Calculated properties

We ran HSE06+D3(BJ) on a neutral Al vacancy defect (Vac_Al) (4-fold site) in Al2NP [R3m] (52-atom simulation cell) (remark: doubtful: a hybrid seldom loses a moment, so this one has probably kept a false state from its start) and found that its calculated widest band gap in the vicinity of the Fermi level is 0.407 eV, its calculated occupied-unoccupied gap is 0.000 eV, its total magnetic moment per cell is 0.015 μB and its largest single-site spin moment (m_max) is 0.003 μB.

When La3YO6 [R-3] is calculated with DD-r2SCANH, the calculated widest band gap in the vicinity of the Fermi level is 6.372 eV and the calculated occupied-unoccupied gap is 6.372 eV.